Simulation summary

[PBEsol ΔSCF on r2SCAN+rVV10 geometries] bare W(110), surface W atom (bonded to 10 W, and to O and Mo of the adsorbate; 0.1 Å above the adsorbate-free surface's top heavy atom) beside the adsorbed product of the step MoO2Cl2 → MoOCl2* + O*, coverage 0.88 per nm² (remark: its lab check passed, but had no case like this; the product may have lower forms): W 4f7/2 binding energy (referenced to the Fermi level, calibrated to one measured line) = 31.32 eV, W 4f7/2 relative binding energy (substrate line set to zero) = -0.07 eV